r²SCAN+rVV10 gives the reaction OH* + phenol → OPh* + H2O (surface group's replacement) on OH-terminated α-cristobalite SiO2(101) with 4.9 OH nm⁻² as single silanols (simulation cell of area 1.63 nm²) (remark: not checked against measurements) an intrinsic activation energy (adsorbed state to transition state) of 1.51 eV, a barrier height measured from the separated reactants of 0.56 eV and an E(TS) − E(adsorbed products) of 1.02 eV.